Simulation summary

formula & space group & system & theory & remark & result \\
\hline
Ir(111) (clean) & - & band of the in-plane vibration of H bonded to three Ir (the lower in wavenumber of 2 such; one mode per cell) at the reacting site after the step Ru(EtCp)2 → C14H17Ru* + H* (Ru(EtCp)2 dissociates at a C-H bond of an ethyl's CH3), cell area 1.0 nm² & GGA-PBEsol & such values missed their lab check in r2SCAN+rVV10; the product may have lower forms & ω$_{harm}$ 668 cm^-1 \\
Cu-site In in amorphous Cu$_{50}$Ta$_{50}$ & - & site-averaged & r²SCAN & not checked against measurements; a learned potential made the glass; only 2 sites gave a value & ΔE$_{sub}$, reference: bulk In, bulk Cu 0.53 eV \\
hexagonal TaSi$_{2}$ & P6$_{2}$22, No. 180 & $\mathrm{Ir_{Ta}}$ center, chemical potentials bounded by the elemental phases or spontaneous vacancy formation, competing compounds not considered & PBEsol on r²SCAN geometries & not checked against measurements & solution energy of Ir under Ta-rich conditions, relative to bulk Ir 1.26 eV; solution energy of Ir under Si-rich conditions, relative to bulk Ir -0.48 eV \\
reaction Ru(C2H5)Cp(CO)2* → RuCp(CO)2* + C2H5* on Ru(10-11) & - & - & rev-vdW-DF2 & this method puts whole depositions too far uphill & reaction energy at infinite separation of the adsorbed species -1.25 eV \\
($\bar{1}$11) HfF$_{4}$ & - & reaction Hf* + 4 F* → Hf vacancy + HfF4(g) at a top Hf atom (originally bonded to 6 F), 1.78 nm² surface cell & ωB97M-V//r²SCAN+rVV10 & not checked against measurements & desorption energy of the etching product 2.95 eV \\
unmodified aluminum (111) & - & ordered monolayer of the carboxylic acid C13H26O2 (R-COOH → RCOO* + ½ H2, R = dodecyl), molecular coverage 4.15 nm⁻², 2 per periodic cell & BEEF-vdW on rev-vdW-DF2 geometries & not checked against measurements; a thicker slab binds a little more weakly & energy of reaction per attached molecule starting from the unfunctionalised substrate and the gas (negative if downhill) -2.41 eV \\
Gd-substituted polar orthorhombic HfO$_{2}$ with Gd on 6.25% of cation sites and 1.56% of the O sites vacant to compensate it & - & (001) film, +1% biaxial strain, Hf$_{30}$Gd$_{2}$O$_{63}$ SQS cell, homogeneous polarization switching with polar and spacer layers interchanged & r²SCAN & not checked against measurements & ferroelectric switching energy barrier 26.4 meV per formula unit; energy offset of the reversed-polarization state from the starting state, without dopant migration 14.5 meV per formula unit; P$_{s}$ = ΔP/2 along the c axis 42.9 μC cm⁻² \\
monoclinic ZrO$_{2}$ & - & ($\mathrm{Nb_{Zr}}$ + $\mathrm{Ga_{Zr}}$) complex, charge +1, spin 1/2, about C1 symmetry, nucleus: Nb with 7 O at 1.93 to 2.31 Å, part of the defect, 4.1 Å from the atom with the most spin & HSE & transition-metal guests' couplings missed their lab check; a lower, rearranged state exists & smallest-magnitude principal value of the ⁹³Nb hyperfine tensor 0.38 MHz; principal component of A(⁹³Nb) with the second-largest absolute value 0.56 MHz; largest-magnitude ⁹³Nb A-tensor eigenvalue 1.51 MHz; core-polarisation (CP) term in the isotropic HFCC of niobium-93 0.03 MHz \\
the aqueous oxidation of the Si-Sb bond of Si(OH)3-SbH2 (a cluster model of antimony-doped silicon) by peracetic acid & - & 3 further explicit waters, etchant at 1 mol/L, one-step oxidation & r²SCAN-D4/SMD//B3LYP-D4 & this method missed its lab check & activation free energy at 25 °C (largest rise from the reactants or any earlier minimum) 55.3 kJ mol⁻¹; log₁₀(k$_{TST}$/s⁻¹) per bond (25 °C, [etchant] = 1 M) 3.1 \\
CHCN* → CHC* + N*, Al/Cu-terminated θ-CuAl$_{2}$(101) & - & - & harmonic transition-state theory on RPBE//rev-vdW-DF2 & the surface itself rearranges & log10 of the forward rate constant in s⁻¹ at 200 °C -3.7; log10 of the forward rate constant in s⁻¹ at 300 °C -0.9; log10 of the forward rate constant in s⁻¹ at 400 °C 1.2; 300 °C reverse rate constant per site at unit coverages, log10(k/s⁻¹) 3.7 \\
(0001) surface of β-Si$_{3}$N$_{4}$ terminated by NH$_{2}$ (6.0 nm⁻²) and NH (6.0 nm⁻²) & - & etch step (*N)2(*NH)SiBr + HCl(g) → (*N)2(*NH)SiCl + HBr(g) (HCl replacing Br), 1.50 nm² surface cell & r²SCAN+rVV10 & - & E$_{HOMO}$ (slab, before reaction, vs. vacuum) -4.57 eV; vacuum-aligned LUMO level of the starting slab -0.64 eV; vacuum-referenced energy of the slab's highest occupied state after reaction and desorption of any volatile product -4.51 eV; bottom of the slab's unoccupied states relative to vacuum at the end of the step, with any evolved gas removed -0.60 eV \\
a-InGaZnO (In:Ga:Zn = 3:2:1) & - & O atom (bonded to 3 In and 1 Zn; 3.37 Å from the defect) at interstitial H (charge -1; as a hydroxyl; nearest metals Ga at 2.4 Å, In at 2.8 Å, Zn at 2.9 Å, Zn at 3.0 Å and Ga at 3.6 Å) & LAK on r²SCAN geometries & such values missed their lab check; a learned potential made the glass; it may ionize in a larger cell; metals trap two of the electrons, and in HSE06 such forms are almost never as stable as charge +1; includes a lasting rearrangement of the glass & ¹⁷O QCC (C_Q) -2.50 MHz \\